Simulation summary

1. wurtzite-phase Al0.67Sc0.33N (0001) layer between two grounded Ru-terminated RuAl (001) contacts, 8 cation planes thick, ordered alloy with zigzag chains of the rarer cation, CsCl-type RuAl strained to fit the film, abrupt single-domain model, polarized from bottom to top, with one N moved from the film's outermost layer into the electrode at the bottom interface, one per 83 Å², neutral cell: PBEsol on r2SCAN+rVV10 geometries (remark: not checked against measurements; the electrode is strained by up to 5.5%) energy to remove that N from the film and insert it into the electrode 1.51 eV
2. shorted metal-insulator-metal capacitor with WSi2(110) electrodes and a wurtzite AlN(0001) dielectric, 8 cation planes thick, tetragonal WSi2 strained to fit the film, abrupt single-domain model, polarized from bottom to top, with one N moved from the film's outermost layer into the electrode at the bottom interface, one per 75 Å², neutral cell: r2SCAN+rVV10 (remark: not checked against measurements; an electrode reconstructed) energy to remove that N from the film and insert it into the electrode 3.17 eV, net electrons gained by the bottom electrode's host atoms from the defect (QTAIM) -0.90, number of electrons accepted from the defect by the atoms of the top electrode itself, from Bader charge analysis 0.06, Bader charge of the displaced N -1.89 e, distance of the displaced N past the first metallic plane of the electrode 0.91 Å
3. short-circuited Rh(111)/wurtzite Al0.67Sc0.33N(0001)/Rh(111) capacitor, 8 cation planes thick, ordered alloy with zigzag chains of the rarer cation, fcc Rh strained to fit the film, abrupt single-domain model, polarized from bottom to top, with one N moved from the film's outermost layer into the electrode at the bottom interface, one per 83 Å², neutral cell: r2SCAN+rVV10 (remark: not checked against measurements) energy to remove that N from the film and insert it into the electrode 2.59 eV, net electrons gained by the bottom electrode's host atoms from the defect (QTAIM) 0.71, number of electrons accepted from the defect by the atoms of the top electrode itself, from Bader charge analysis -0.03, Bader charge of the displaced N -0.84 e, distance of the displaced N past the first metallic plane of the electrode 1.08 Å